DFT results

r2SCAN+rVV10 run on vacancy-compensated Al-doped Pca2₁ ZrO2, Al on 6.25% of cation sites and vacancies on 1.56% of O sites, Zr30Al2O63 SQS supercell, one configuration, matched to the polar phase's (111) plane at +1% biaxial strain, own lowest-energy orientation finished: mean Bader charge of Al = 2.59 e, mean Bader charge of Zr = 2.69 e, mean Bader charge of O = -1.36 e
DFT-HSE06 run on polar orthorhombic (Pca21) Hf0.5Zr0.5O2 with Ce on 3.12% of the cation sites, cell and ions relaxed to zero stress, single Zr16Hf15CeO64 SQS cell (remark: not checked against measurements) finished: lattice constant a = 5.266 Å, lattice constant b = 5.059 Å, lattice constant c = 5.086 Å
harmonic transition-state theory on rev-vdW-DF2 run on elementary step HI(ads) + O(ads) → OH(ads) + I(ads) on Co(0001) (remark: this method missed its lab check on barriers; no saddle, as the path falls straight to the products) finished: log10 of the forward rate constant in s⁻¹ (200 °C, per site at unit coverages) = 12.6, log10 of the forward rate constant in s⁻¹ (300 °C, per site at unit coverages) = 12.6, log10 of the forward rate constant in s⁻¹ (400 °C, per site at unit coverages) = 12.6, log10 of the backward rate constant in s⁻¹ (300 °C, per site at unit coverages) = -1.6
HSE06 + transition-state theory with a kT/h prefactor run on N dangling bond (backed by two Si) near the interface of nitrided SiO2 on Si0.75Ge0.25(110) strained to Si, 0.3 Å into the amorphous SiO2 from interface 2, total charge +1, reaction: N-H + H in a bond of the channel → bare N + H2 (remark: one path at one site in one model; the atom ends bonded to another, not bare; a route with other bond changes is lower; not checked against measurements) finished: log10 of the zero-point-corrected reverse rate per second (at 125 °C) = -10.0, log10 of the zero-point-corrected reverse rate per second (at 400 °C) = -0.4
DD-PBE0 on HSE06 geometries run on α-Al2O3 (R-3c), N on O's site next to interstitial H, charge -1, spin 1/2, about C1 symmetry, nucleus: O with 4 Al at 1.83 to 2.00 Å and 1 H at 2.02 Å, 2.02 Å from the atom with the most spin (remark: this charge is never the stable one) finished: isotropic ¹⁷O hyperfine coupling a = -42.0 MHz, axial ¹⁷O hyperfine coupling b (A∥ = a + 2b) = -9.99 MHz, quadrupole coupling eQVzz/h of ¹⁷O = 1.95 MHz, net spin on the atom (in its Voronoi cell) = 0.054 electrons
ωB97X-D3(BJ) run on gaseous Ni(allyl)2, name: bis(allyl)nickel finished: Hirshfeld charge on the Ni atom = 0.09 e, Hirshfeld charge on each allyl ligand = -0.05 e
HSE06-D3(BJ)//r2SCAN+rVV10 with a ωB97M-V cluster correction run on Ge(100)-(2×1), with one Cl on each dimer atom, etch step (*Ge)2(*GeCl)GeCl + NH3(g) → (*Ge)2(*GeCl)Ge(NH2) + HCl(g) (NH3 replacing Cl), 1.28 nm² cell (remark: r2SCAN+rVV10 missed its lab check on barriers; the saddle may be that of another motion) finished: activation barrier (from the adsorbed state) = 0.91 eV, transition-state energy (relative to the separated reactants) = 0.55 eV, reverse barrier (from an intermediate) = 0.04 eV, overall barrier (largest rise from any state to a later one, desorption included) = 0.96 eV
DFT-r2SCAN run on planar-constrained hexagonal h-GaN with 12.5% of the cations replaced by Li and 12.5% by Nb, cell and ions relaxed to zero stress, single Ga36Li6Nb6N48 SQS cell (remark: not checked against measurements) finished: energy relative to the wurtzite phase = 205.2 meV per formula unit
scalar-relativistic MP2 run on isolated system of one neutral boron atom and one neutral niobium atom, lowest electronic state found, classical scattering, repulsive part of the potential, vs. center-of-mass energy (remark: not checked against measurements) finished: momentum-transfer cross section (at 100 eV) = 2.36 Å², momentum-transfer cross section (at 300 eV) = 1.34 Å², momentum-transfer cross section (at 1000 eV) = 0.605 Å², momentum-transfer cross section (at 3000 eV) = 0.256 Å²
HSE06 on r2SCAN+rVV10 geometries run on Sc-doped zinc-blende AlN (41.7% of cations replaced), cell and ions relaxed to zero stress, single Al28Sc20N48 SQS cell (remark: not checked against measurements) finished: highest filled level relative to the wurtzite phase's (aligned at the anions) = -0.12 eV, lowest empty level relative to the wurtzite phase's (aligned at the anions) = -0.72 eV
DFT (LDA) run on P42/nmc tetragonal ZrO2, Y on 12.5% of cation sites, compensating O vacancies on 3.12% of O sites, Zr28Y4O62 SQS supercell, one configuration, matched to the polar phase's (111) plane at -2% biaxial strain, own lowest-energy orientation (remark: not checked against measurements) finished: calculated band gap (counting any defect levels) = 3.88 eV
LAK on r2SCAN geometries run on amorphous In-Ga-Zn oxide (In:Ga:Zn = 10:1:1), H atom (of a hydroxyl; nearest O at 0.973 and 2.21 Å; its O has In at 2.11 Å (which has 6 O), In at 2.13 Å (6 O)) at interstitial H (charge +1; as a hydroxyl; nearest metals In at 2.6 Å, In at 2.6 Å, Ga at 2.7 Å, In at 3.1 Å and Zn at 3.2 Å) (remark: such values missed their lab check, which had only other elements; a learned potential made the glass) finished: quadrupole coupling C_Q of ²H = 0.275 MHz, field-gradient asymmetry η = 0.06
ωB97M(2) with measured sublimation enthalpies and rev-vdW-DF2's formation energy of the solid run on reaction Pt(acac)2(g) + 1/2 Si2H6(g) → PtSi(s) + 2 CH3C(O)CHCCH2(g) + 1/2 H2(g) + 2 H2O(g), acac: acetylacetonate (remark: the same calculation in ωB97M-V missed its lab check) finished: reaction enthalpy at 298 K = 0.43 eV
RPBE on rescaled rev-vdW-DF2 geometries run on one F atom filling a single Si vacancy 0.3 Å beneath the Ni/Si-terminated (111) facet of NiSi, unit cell with b < a < c, F leaves the site during geometry optimization (remark: the same calculation in rev-vdW-DF2 missed its lab check on pure metals; metastable, as the impurity lies lower away from the site) finished: substitution energy (F taken from gaseous HF minus ½ H2, Si returned to solid Si) = 1.00 eV, segregation energy (from the like site 4.9 Å deep, negative if this site is favored) = -1.94 eV
LAK on r2SCAN geometries run on amorphous In-Ga-Zn oxide (In:Ga:Zn = 1:3:2), O atom (bonded to 1 In and 2 Ga; 2.44 Å from the defect) at interstitial H (charge -1; as a hydroxyl; nearest metals Ga at 2.4 Å, Zn at 2.6 Å, In at 2.9 Å, Zn at 3.0 Å and Zn at 3.0 Å) (remark: such values missed their lab check; a learned potential made the glass; metals trap two of the electrons, and in HSE06 such forms are almost never as stable as charge +1; includes a lasting rearrangement of the glass) finished: quadrupole coupling C_Q of ¹⁷O = 4.17 MHz
HSE06 on r2SCAN+rVV10 geometries run on tetragonal polymorph of HfO2 (P42/nmc) with 12.5% of its cation sites taken by In and 12.5% by Nb, cell and ions relaxed to zero stress, single Hf24In4Nb4O64 SQS cell (remark: not checked against measurements; the tetragonal cell is distorted, and is tetragonal only on average) finished: calculated band gap (counting any defect levels) = 4.78 eV